| formula | symmetry | case | method | remark | result |
|---|---|---|---|---|---|
| indium gallium oxide (amorphous, 1 In per 5 Ga) | - | H atom (neighbours Ga at 1.75 Å (which has 3 O); nearest O at 2.58 and 2.80 Å; H at 0.936 Å) at an O vacancy holding two H (charge +1; as H2; the missing O was bonded to 1 In and 2 Ga; nearest metals Ga at 1.9 Å, Ga at 2.2 Å, In at 2.4 Å, Ga at 3.3 Å and Ga at 3.6 Å) | HSE06 on r2SCAN geometries | not checked against measurements; a learned potential made the glass; this form is never the stable one in HSE06 | Fermi contact term of the ¹H hyperfine interaction 180 MHz; smallest-magnitude eigenvalue of the ¹H hyperfine matrix 161 MHz; second-strongest principal hyperfine coupling to the hydrogen-1 nucleus 161 MHz; principal hyperfine parameter A_ii of ¹H (largest in magnitude) 219 MHz |
| P21/c monoclinic phase of ZrO2 with La dopants on 6.25% of cation sites and V co-dopants on 6.25% | - | relaxed lattice parameters and positions (zero stress), one Zr28La2V2O64 SQS, no configurational averaging | r2SCAN+rVV10 | - | mean static dielectric constant at fixed strain 22.4; lowest eigenvalue of the clamped static dielectric tensor 17.3; ε_2^S (static, ε_1^S ≤ ε_2^S ≤ ε_3^S, principal values) 23.4; maximum principal value of the clamped static dielectric tensor (constant strain) 26.5 |
| AlH(CH3)2Br(a) → Al(CH3)2Br(a) + H(a) on Al3Sc(111)-Al/Sc | - | - | rev-vdW-DF2 | this method missed its lab check; only an estimate, as no saddle converged; the top lies below the separated reactants or products | activation barrier relative to the adsorbed reactant -0.08 eV |
| aqueous conversion of [InCl(OH)(H2O)4]⁺ (octahedral, singlet) to [InCl(OH)(H2O)5]⁺ (pentagonal bipyramidal, singlet) | - | liquid water as the balancing species | PBE0-D3(BJ)/SMD//B3LYP-D4 with no outer waters | not checked against measurements | change in standard Gibbs free energy at 25 °C 16.6 kJ mol⁻¹ |
| reaction Al(Me-amd)(CH3)* → Al(Me-amd)* + CH3* on Rh(111) | - | Me-amd: N,N'-dimethylacetamidinate | rev-vdW-DF2 | this method puts whole depositions too far uphill | energy of reaction with all species adsorbed separately 0.37 eV |
| sapphire (Al2O3) | - | hydrogen-silicon pair (H(i)–Si(Al)), charge -1, spin 1/2, about C3 symmetry, nucleus: O with 3 Al at 1.78 to 1.88 Å, 2.6 Å from the atom with the most spin, mean of 3 alike | DD-PBE0 on HSE06 geometries | - | isotropic part of the ¹⁷O hyperfine tensor -50.6 MHz; uniaxial hyperfine constant b of the oxygen-17 nucleus (A∥ = a + 2b) -7.25 MHz; nuclear quadrupole coupling constant of ¹⁷O 3.01 MHz; spin-up minus spin-down electron count in the atom's Voronoi cell 0.059 electrons |
| a-InGaZnO4 model prepared by cooling at 270 K/ps | - | O atom (bonded to 1 Ga and 3 Zn at 1.83 to 2.15 Å), quenched sample no. 8, free of defects | LAK on r2SCAN geometries | such values missed their lab check; a learned potential made the glass | nuclear quadrupole coupling constant C_Q of ¹⁷O -3.05 MHz |
| single gas-phase pair of neutral S and Ir atoms | - | lowest state found, referenced to the free atoms | scalar-relativistic MP2 | not checked against measurements; lacks spin-orbit coupling, which matters here | interatomic potential at 1 Å 124.0 eV; interatomic potential at 1.1 Å 75.02 eV; interatomic potential at 1.2 Å 44.19 eV; interatomic potential at 1.3 Å 24.84 eV; interatomic potential at 1.4 Å 12.65 eV; interatomic potential at 1.5 Å 5.015 eV |
| electron-induced cleavage of a free TiCl2(NH3) molecule into neutral TiCl2, the NH3⁺ fragment ion and 2 outgoing electrons | - | - | ωB97M-V//ωB97X-D3(BJ) | not checked against measurements | thermodynamic threshold (T = 0 K) 11.38 eV |
| interstitial hydrogen near the interface between amorphous HfO2 and the underlying amorphous InGaZnO4 | - | z = 1.0 Å into a-InGaZnO4 (z = 0 at interface 1), nearest bonded atoms 1 O at q = +1, 1 In and 1 Zn at q = -1 | DFT-HSE06 | one site in one model; shallow levels aren't counted | stable charge state across the a-InGaZnO4 band gap 1 e |
| amorphous oxide with a metal composition of In:Ga:Zn = 1:3:6 | - | O atom (bonded to 2 Ga and 1 Zn; 3.79 Å from the defect) at an O vacancy (charge 0; the missing O was bonded to 1 In, 1 Ga and 1 Zn; nearest metals Ga at 1.7 Å, In at 1.8 Å, Zn at 2.5 Å, Zn at 3.3 Å and Zn at 3.5 Å) | LAK on r2SCAN geometries | such values missed their lab check; a learned potential made the glass | nuclear quadrupole coupling constant C_Q of ¹⁷O 4.88 MHz |
| NbPtGe | Pnma | r²SCAN meta-GGA geometry, axes labelled c, a, b from longest to shortest | r2SCAN + spin-orbit coupling + Boltzmann transport with a constant mean free path | the same calculation in r2SCAN missed its lab check | Hall carrier density at 295 K from the absolute value of the average Hall coefficient 2.03 ×10²² cm⁻³; Hall mobility per nm of mean free path at 295 K 1.34 cm²/(V s) |
| the Al vacancy on Al-terminated L10 TiAl(111) | - | ideal cut, lowest-energy termination | RPBE | the same calculation in r2SCAN missed its lab check on pure metals' adatoms; a lower form of the defect may exist; may include the magnetism of the slab's underside; uses lower magnetic states in which it wasn't relaxed; this ideal face wouldn't be stable in equilibrium | E_m (∥ [1-10]) 0.73 eV; migration barrier perpendicular to [1-10] 0.73 eV |
| gas-phase reaction Sb(NEt2)3 + NH3 → Sb(NH2)(NEt2)2 + HNEt2 | - | - | PBE0-D3(BJ) | - | size of the imaginary frequency along the reaction coordinate at the transition state 1028 cm-1; R_TS(N-H) for bond breaking 1.383 Å; R_TS(Sb-N) for bond breaking 2.225 Å; internuclear distance of the partially formed N-H bond in the activated complex 1.205 Å; internuclear distance of the partially formed Sb-N bond in the activated complex 2.457 Å |
| Si(100)-2×1 surface saturated with H–Si–Si–OH dimers, all oriented the same way within a row | - | C atom (bonded to 3 H and Al; one of 2 alike) of intact adsorbed AlHMe2, adsorbed at an areal density of 0.85/nm² | HSE06 ΔSCF on r2SCAN+rVV10 geometries | its lab check passed, but had no case like this | C 1s core-electron binding energy (CEBE) from the adsorbate-free substrate's vacuum level on a scale anchored to one measured line 287.35 eV |
| KNbO3 perovskite | - | (001) film at +1% biaxial strain, space group Amm2, pseudocubic axes a ≤ b, single domain at 0 K and fixed strain | DFT-PBEsol | the same calculation in r2SCAN+rVV10 missed its lab check; functionals disagree over twofold along one direction; the cell is polar, so this may be a frozen ferroelectric's response | isotropic average of the static dielectric tensor 144; static k value in the film thickness direction 380; static dielectric constant along a 26.5; b-axis static dielectric constant 26.5; c-axis static dielectric constant 380 |
| Y-doped polar orthorhombic (Pca2_1) HfO2 with Y on 6.25% of cation sites, compensating vacancies on 1.56% and uncompensated vacancies on 3.12% of the O sites | - | 0 GPa, one Hf30Y2O61 quasirandom supercell, spatially uniform +P to −P switching, tetragonal pathway | r2SCAN+rVV10 | not checked against measurements; an electronic state is unsure | ferroelectric switching energy barrier 73.2 meV per formula unit; E_reversed − E_initial (dopants fixed in place) 28.8 meV per formula unit; P_s = ΔP/2 along the c axis 49.9 μC/cm² |
| Y4C5 | Pbam | DFT-r2SCAN optimised structure, c_0 < a_0 < b_0 | HSE06 + Boltzmann transport with a constant mean free path | the same calculation in r2SCAN missed its lab check | ordinary low-field Hall coefficient R_H for B ∥ a at 295 K (negative for electrons) -2.33 ×10⁻¹⁰ m³/C; 295 K ordinary Hall coeff. (low field, B along b, − for electrons, + for holes) -4.46 ×10⁻¹⁰ m³/C; initial slope dρ_H/dB of the ordinary Hall resistivity at 295 K for B ∥ c (negative if electron-like) 11.9 ×10⁻¹⁰ m³/C; direction-averaged ordinary low-field Hall coefficient R_H at 295 K (negative for electrons) 1.70 ×10⁻¹⁰ m³/C |
| dissociation of an isolated NbF2Cl molecule into NbF2 and Cl⁻ upon capture of a free electron | - | - | B2GP-PLYP-D3(BJ)//ωB97X-D3(BJ) | not checked against measurements | thermodynamic threshold (T = 0 K) 0.87 eV |
| gas-phase reaction CH2CCHC(CH2)OH → CH2CCHC(CH2)O + H | - | - | a collision-limit estimate on ωB97M-V//PBE0-D3(BJ) with Lindemann falloff | not checked against measurements | log10 of the upper-bound first-order rate constant (s⁻¹) at 300 °C under 100 Pa of N2 -15.0 |
| amorphous Ta2O5 | - | reaction Ta-O + H2O → Ta-OH + H-O of one molecule with one Ta-O bond, at one 1.81 Å bond picked as typical, with the attacked Ta bonded to 5 O, and the leaving O to 2 Ta at an angle of 141° to the bond | transition-state theory on r2SCAN+rVV10 | not checked against measurements; a learned potential made the glass; other bonds change too; includes the molecule's move from another atom, where it may react more easily; the attacked bond doesn't fully break; no tunnelling or back reaction | base-10 logarithm of the ZPE-inclusive rate prefactor in s⁻¹ at 25 °C 14.8; base-10 logarithm of the ZPE-inclusive rate prefactor in s⁻¹ at 400 °C 14.0; base-10 logarithm of the ZPE-inclusive rate prefactor in s⁻¹ at 900 °C 13.8 |
| Si0.5Ge0.5(100)-(2×1), with one H on each dimer atom, then modified (added HCl: 4.9 per nm²) | - | recoil ejection of GeH2 from the surface, kick along the outward normal to the group GeH2 as a whole, which has 1 Ge-Si and 1 Ge-Ge bonds to the surface and whose Ge lies 3.36 Å below the highest atom, 1.22 nm² cell at 0 K, one trajectory after a recoil of 5.831 eV | r2SCAN molecular dynamics | - | normal component of the GeH2 kinetic energy after 241.94 fs 0.25 eV; normal component of the GeH2 kinetic energy after 303.91 fs 0.22 eV; normal component of the GeH2 kinetic energy after 371.77 fs 0.20 eV; normal component of the GeH2 kinetic energy after 445.34 fs 0.18 eV; normal component of the GeH2 kinetic energy after 515.44 fs 0.18 eV |
| CH3CH2I(ads) on Co(0001) | - | - | detailed balance with unit sticking on optB88-vdW//rev-vdW-DF2 | the same calculation in rev-vdW-DF2 missed its lab check on binding energies | log₁₀ of the desorption rate coefficient in s⁻¹ at 200 °C 5.3; log₁₀ of the desorption rate coefficient in s⁻¹ at 300 °C 7.1; log₁₀ of the desorption rate coefficient in s⁻¹ at 400 °C 8.4 |
| tetragonal (P42/nmc) Hf0.5Zr0.5O2:Sc with Sc at a cation-site fraction of 6.25% and compensating V_O at an O-site fraction of 1.56% | - | polar-phase (001) in-plane lattice, ε_∥ = 0%, this phase in its lowest-energy epitaxial orientation, single quasirandom Hf15Zr15Sc2O63 supercell | r2SCAN+rVV10 | not checked against measurements | mean high-frequency relative permittivity 4.88 |